DFT results

GW (G0W0@PBE) gives fluorite-type barium bromide (Fm3̄m, cubic) a calculated band-gap energy of 6.61 eV.
LDA+SOC gives L12 LaPd₃ a calculated band-gap energy of 0.00 eV. In experiments on it, the band gap is 0 eV (a metal, no gap).
DFT-LDA predicts that SrFeSO2 (P4/mmm) has a calculated band-gap energy of 0.00 eV.
GGA-PBE gives monoclinic Ga₆P₄SbAs (Cm, monoclinic) a calculated band-gap energy of 0.88 eV.